Computed values

When Ag2PbMnCl6 (R-3) is calculated with DFT (LDA), the computed largest gap near EF is 2.021 eV and the computed E_gap (HOMO-LUMO) is 2.021 eV.
When sanmartinite (ZnWO4) is calculated with HSEsol, the computed largest gap near EF is 4.417 eV and the computed E_gap (HOMO-LUMO) is 4.417 eV.
When Cd substituting for Zn in BaCaZnS3 (Cmcm) (1 in 6) is calculated with r2SCAN+SOC, the computed largest gap near EF is 2.550 eV and the computed E_gap (HOMO-LUMO) is 2.550 eV.
We ran hybrid DFT (HSE06) on a neutral Mg-on-Ca antisite (site 2 of 2) in Ca3MgO4 (P4/mmm) (32-atom cell) and found that its computed largest gap near EF is 5.337 eV and its computed E_gap (HOMO-LUMO) is 5.337 eV.
We ran hybrid DFT (HSE06) on GaAl2AsSb2 (P3m1) and found that its computed largest gap near EF is 0.458 eV and its computed E_gap (HOMO-LUMO) is 0.458 eV.
When a neutral bromine self-interstitial (Br(i)) in RbTlClBr (P4/mmm) (32 atoms per supercell) is calculated with DFT (PBEsol), the computed largest gap near EF is 2.145 eV and the computed E_gap (HOMO-LUMO) is 0.000 eV.
We ran HSE06+D3(BJ) on a phosphorus atom occupying an oxygen lattice site (P(O)) in MoOCl4 (I4) (on 1 of 4 sublattice sites) (remark: doubtful) and found that its computed largest gap near EF is 0.717 eV.
We ran hybrid DFT (HSE06) on a cadmium atom occupying a zinc lattice site (Cd(Zn)) in Cu2ZnSiSTe3 (Cm) (on 1 of 4 sublattice sites) and found that its computed largest gap near EF is 1.210 eV and its computed E_gap (HOMO-LUMO) is 1.210 eV.
When a neutral sulfur vacancy defect (Vac(S)) in LiCNS (Pnma) (32 atoms per supercell) is calculated with DFT (r2SCAN), the computed largest gap near EF is 3.954 eV and the computed E_gap (HOMO-LUMO) is 3.954 eV.
We ran hybrid DFT (HSE06) on a neutral F vacancy (site 1 of 3) in K3Ni2F7 (I4/mmm) (24-atom cell) (remark: not the ground state) and found that its computed largest gap near EF is 2.738 eV, its computed E_gap (HOMO-LUMO) is 1.540 eV, its net spin magnetization integrated over the cell is 7 μB and its largest local magnetic moment (spin contribution) is 1.806 μB.
When a chlorine atom occupying a sulfur lattice site (Cl(S)) (next to 3 Cr and 1 Mg) in Mg2InCr3S8 (R-3m) (on 1 of 16 sublattice sites) is calculated with DFT (r2SCAN) (remark: not the ground state), the computed largest gap near EF is 1.006 eV and the computed E_gap (HOMO-LUMO) is 0.000 eV.
When ordered Cs0.6Li0.4Br (Cm) is calculated with LC-ωPBE, the computed largest gap near EF is 10.55 eV and the computed E_gap (HOMO-LUMO) is 10.55 eV.
When MgScAg2F7 (Imm2) is calculated with DD-RSH-CAM, the computed largest gap near EF is 7.820 eV and the computed E_gap (HOMO-LUMO) is 7.820 eV.
When In3Al3P2As4 (C222) is calculated with PBEsol+D3, the computed largest gap near EF is 1.174 eV and the computed E_gap (HOMO-LUMO) is 1.174 eV.
When neutral antisite magnesium on the titanium sublattice (Mg(Ti)) in SrMg2Ti2O7 (Imm2) (24 atoms per supercell) is calculated with hybrid DFT (HSE06), the computed largest gap near EF is 1.984 eV, the computed E_gap (HOMO-LUMO) is 0.000 eV, the net spin magnetization integrated over the cell is 2 μB and the largest local magnetic moment (spin contribution) is 0.660 μB.
We ran hybrid DFT (HSE06) on Zn3InAlSe6 (R3) and found that its computed largest gap near EF is 2.297 eV and its computed E_gap (HOMO-LUMO) is 2.297 eV.
We ran hybrid DFT (HSE06) on a chlorine atom occupying a selenium lattice site (Cl(Se)) in Cu3NbSeTe3 (R3m) (on 1 of 4 sublattice sites) and found that its computed largest gap near EF is 1.347 eV and its computed E_gap (HOMO-LUMO) is 0.000 eV.
We ran hybrid DFT (HSE06) on an arsenic atom occupying a sulfur lattice site (As(S)) (site 5 of 8) in ordered Cd0.75Zn0.25S (P3m1) (on 1 of 24 sublattice sites) and found that its computed largest gap near EF is 0.777 eV, its computed E_gap (HOMO-LUMO) is 0.758 eV, its net spin magnetization integrated over the cell is 1 μB and its largest local magnetic moment (spin contribution) is 0.371 μB.
We ran CAM-B3LYP+SOC on a platinum atom occupying a zinc lattice site (Pt(Zn)) in ZnSiO3 (Ibam) (on 1 of 8 sublattice sites) and found that its computed largest gap near EF is 7.012 eV and its computed E_gap (HOMO-LUMO) is 7.012 eV.
When Se substituting for P (site 2 of 2) in Ga4NP3 (Pmm2) (1 in 12) is calculated with hybrid DFT (HSE06), the computed largest gap near EF is 0.696 eV and the computed E_gap (HOMO-LUMO) is 0.000 eV.
We ran hybrid DFT (HSE06) on an antimony atom occupying a tellurium lattice site (Sb(Te)) (next to 2 Cd and 2 Hg) in Cd2HgZnTe4 (Amm2) (on 1 of 16 sublattice sites) and found that its computed largest gap near EF is 0.782 eV and its computed E_gap (HOMO-LUMO) is 0.000 eV.
We ran hybrid DFT (HSE06) on InAl5N4As2 (R3) and found that its computed largest gap near EF is 1.443 eV and its computed E_gap (HOMO-LUMO) is 1.443 eV.
When Sb2SnSe5 (P1) is calculated with r2SCANh, the computed largest gap near EF is 2.147 eV and the computed E_gap (HOMO-LUMO) is 2.147 eV.
When Sr2GeS4 (P21/m) is calculated with DFT (r2SCAN), the computed largest gap near EF is 2.822 eV and the computed E_gap (HOMO-LUMO) is 2.822 eV.